{"formula": "rock-salt vanadium carbide(001)", "sg": "Fm3̄m", "case": "d_slab = 12.5 Å", "xc": "DFT-PBE", "density of states within about 0.2 eV of the Fermi level [states/eV per atom]": 0.550}
{"formula": "barium titanate", "sg": "Pm", "case": "V_Ti⁰ defect, 30 atoms/cell", "xc": "DFT-PBE", "largest spin moment on one atom [μB]": 0.415}
{"formula": "BeTe", "sg": "F-43m", "case": "(110) surface, 7.9 Å film", "xc": "DFT-PBEsol", "surface energy [J/m²]": 0.5}
{"formula": "ZrSi₂N₄", "sg": "P2₁/m", "xc": "DFT-PBEsol", "density [g/cm³]": 3.899, "mean distance to the nearest neighbour [Å]": 1.783, "lattice constant a [Å]": 7.914, "lattice constant b [Å]": 3.052, "lattice constant c [Å]": 7.929, "β of the conventional cell [°]": 115.2}
{"formula": "RhCo", "sg": "R-3m", "case": "(11-20) surface, 4.0 Å film", "xc": "AM05", "remark": "doubtful: it includes the strain energy of another functional's geometry", "surface energy [J/m²]": 2.8}
{"formula": "magnesium metasilicate", "sg": "R3c", "xc": "DFT-PBE", "lattice constant a [Å]": 4.891, "lattice constant c [Å]": 12.61, "density [g/cm³]": 3.829, "mean distance to the nearest neighbour [Å]": 1.826, "shortest distance between two atoms [Å]": 1.778, "experiment": "MgSiO3 (enstatite (orthopyroxene), Pbca): density 3204 kg/m³ (290 K)"}
{"formula": "W₃MoS₈", "sg": "P6̄m2", "case": "V_S⁰ defect (site 2 of 4), 48-atom host supercell, chemical potentials taken from the elemental phases", "xc": "PET-MAD-S 1.6 (machine-learned potential)", "remark": "doubtful: it includes the strain energy of another functional's geometry", "defect formation energy [eV]": 3.4}
{"formula": "BiSbSeTe₂", "sg": "R3m", "case": "nanosheet, number of layers: 2", "xc": "RPBE+D3", "remark": "doubtful", "ionization potential [eV]": 5.6}
{"formula": "In3Ga3Sb2As4", "sg": "Cm", "case": "(010) surface, 19.2 Å film", "xc": "DFT (r2SCAN)", "calculated smallest direct gap [eV]": 0.548}
{"formula": "WTiC₂(112̄0)", "sg": "P6̄m2", "case": "d_slab = 7.2 Å", "xc": "DFT-PBEsol", "work function [eV]": 4.3}
{"formula": "InGaAl₂P₄", "sg": "R3m", "xc": "PET-OMAD-S (machine-learned potential)", "remark": "doubtful: the cell and its end members may not have kept one structure", "energy of mixing from InAlP2 and GaAlP2 in the R3m structure [meV/atom]": 7.919}
{"formula": "SrHfZn4Sb4", "sg": "P2/m", "case": "In substituting for Zn (7-fold site), 25% In", "xc": "r²SCAN+rVV10", "density of states within about 0.4 eV of the Fermi level [states/eV per atom]": 0.342}
{"formula": "HfZrSeS₅", "sg": "Pm", "case": "nanosheet, 1L nanosheet", "xc": "PBE+D3(BJ)", "mean distance to the nearest neighbour [Å]": 2.387, "height between the outermost atoms [Å]": 6.133, "lattice constant a [Å]": 3.619, "lattice constant b [Å]": 5.051}
{"formula": "nickel gallium sulfide", "case": "V_S⁰ defect (4-fold site) in a sheet, 28 atoms/cell", "xc": "DFT (r2SCAN)", "remark": "doubtful", "work function [eV]": 5.4}
{"formula": "PbSnTe2", "sg": "C2/m", "case": "(010) surface, 9.2 Å film", "xc": "r²SCAN+rVV10", "calculated smallest direct gap [eV]": 0.882}
{"formula": "dicalcium cuprate(001)", "sg": "Immm", "case": "d_slab = 6.0 Å", "xc": "DFT-PBEsol", "mean distance to the nearest neighbour [Å]": 2.072, "distance between the film's outermost nuclei [Å]": 3.861, "shortest distance between two atoms [Å]": 1.890}
{"formula": "GaAlNP(112̄0)", "sg": "R3m", "case": "d_slab = 3.5 Å", "xc": "WC", "remark": "doubtful: it includes the strain energy of another functional's geometry", "surface energy [J/m²]": 0.6}
{"formula": "CdGeAs2", "case": "(110) film, about 8 Å thick (on the ordered crystal's own axes), with Bi for the outermost As", "xc": "HSEsol", "electron affinity [eV]": 4.0}
{"formula": "4H-silicon carbide", "xc": "DFT (LDA)", "remark": "doubtful: it includes the strain energy of another functional's geometry", "energy of formation [eV per atom]": -0.3, "experiment": "formation enthalpy -66.6 kJ/mol (4H)"}
{"formula": "KZnAs", "sg": "P6₃/mmc", "case": "As_Zn⁰ defect, 24-atom host supercell, chemical potentials taken from the elemental phases", "xc": "PBE+D3", "remark": "doubtful: it includes the strain energy of another functional's geometry", "defect formation energy [eV]": 1.4}
{"formula": "Ru₃Al₂Si", "sg": "P3̄m1", "xc": "DFT-PBEsol", "volume [Å³ per atom]": 13}
{"formula": "In₃GaSb₄", "sg": "Cm", "case": "S_Sb defect (site 2 of 4), 25% S-doped", "xc": "DFT (r2SCAN)", "calculated gap between filled and empty levels [eV]": 0.000}
{"formula": "HfZr2CN2", "sg": "P-3m1", "case": "B substituting for C, 1 in 4", "xc": "DFT-PBEsol", "substitution energy [eV]": 1.0}
{"formula": "CdZnS₂(112̄0)", "sg": "P3m1", "case": "d_slab = 3.9 Å", "xc": "DFT-PBEsol", "surface energy [J/m²]": 0.3}